With rev-vdW-DF2//r2SCAN+rVV10, we obtain for the reaction O-H* + MoCl5 → O-MoCl4* + HCl at a full inhibitor layer of hexafluoroacetylacetone (enol) (bound by Hhfac + OH* → C5HO2F6* + H2O; 2.7 per nm²) on a-Al₂O₃ with a surface OH coverage of 7.2 per nm² (surface cell area 1.11 nm²) (remark: not checked against measurements; one patch of a glass that a learned potential made; the slab has a lower form) a transition-state level, with the zero of energy at the separated reactants of 2.14 eV, a ΔE‡ (from the adsorbed state) of 2.54 eV, an increase in TS energy caused by the inhibitor, relative to the uninhibited surface, each at its best site of 3.15 eV, a final-state energy with products adsorbed, relative to reactants at infinite separation of 1.72 eV and an overall reaction energy, separated reactants to separated products of 1.28 eV.